First-principles data

Calculations on an isolated pair of neutral Si and Hf atoms (lowest electronic state found, relative to the separate atoms) with scalar-relativistic CCSD(T) (remark: not checked against measurements; lacks spin-orbit coupling, which matters here) yield a pair potential V(r) at r = 1.5 Å of 12.37 eV and a pair potential V(r) at r = 1.8 Å of 1.460 eV. With r2SCAN+rVV10, we obtain for the band of the antisymmetric N-H stretch of NH2 bonded to Hf (one mode per cell) at the reacting site after the step O-HfCl3* + NH3 → O-HfCl2(NH2)* + HCl (earlier: HfCl4 binds at O-H and loses Cl as HCl) on α-cristobalite SiO2(101) with 4.9 single silanols per nm² (1.6 nm² cell) (remark: not checked against measurements; the product may have lower forms) an IIR per cell (E ⊥ surface) of 7.9 km/mol. With CCSD(T)//ωB97X-D3(BJ), we obtain for the gas-phase dissociative ionization e⁻ + CF3CH2I → CF3 + CH2I⁺ + 2 e⁻ (parent molecule: 1,1,1-trifluoro-2-iodoethane) a 0 K thermochemical limit for the reaction of 12.38 eV. With DFT-r2SCAN, we obtain for silicon (Si) [Fd-3m, #227] (in shear on (111) along [-1-12], other stresses relaxed) a linear-elastic shear modulus of 61 GPa. Calculations on a Ga atom (bonded to 4 O; 2.39 Å from the defect) at interstitial H (charge -1; as a hydroxyl; nearest metals Ga at 2.3 Å, Ga at 2.4 Å, Ga at 2.7 Å, Zn at 2.7 Å and Zn at 2.7 Å) in amorphous InGaZnO4 with LAK on r2SCAN geometries (remark: such values missed their lab check; a learned potential made the glass; the structure isn't a minimum in HSE06; it may ionize in a larger cell; metals trap two of the electrons, and in HSE06 such forms are almost never as stable as charge +1; includes a lasting rearrangement of the glass) yield a ⁷¹Ga NMR quadrupolar coupling parameter C_Q of -14.4 MHz. With r2SCAN on r2SCAN+rVV10 geometries, we obtain for one HF molecule in fluorinated silicate glass (SiOF) containing 7 at.% F (Si36F8O68 cell) (remark: not checked against measurements; the glass is a bond-switching model) an incorporation energy at the lowest-energy site (relative to the isolated gas species, negative if bound, median of 5 supercells) of -0.34 eV. Calculations on CoCaSi [P4/nmm, #129] (r2SCAN structure) with DFT-HSE06 (remark: without dispersion, so weakly bound layers or chains may lie too far apart) yield an areal ballistic conductance for transport normal to the (001) plane of 0.474 ×10¹⁵ S/m², an areal ballistic conductance for transport normal to the (100) plane of 0.389 ×10¹⁵ S/m², an areal ballistic conductance for transport normal to the (110) plane of 0.439 ×10¹⁵ S/m², an areal ballistic conductance for transport normal to the (101) plane of 0.437 ×10¹⁵ S/m² and an areal ballistic conductance for transport normal to the (111) plane of 0.449 ×10¹⁵ S/m². Calculations on AlMeCl2 adsorbed on hydroxylated α-Al2O3(0001), with 15.3 bridging OH per nm² (coverage 0.73 per nm², intact) with r2SCAN+rVV10 (remark: not checked against measurements; counts from the monomer, though the vapour can be largely dimers) yield an Ead (negative values indicate attraction to the surface) of -2.27 eV.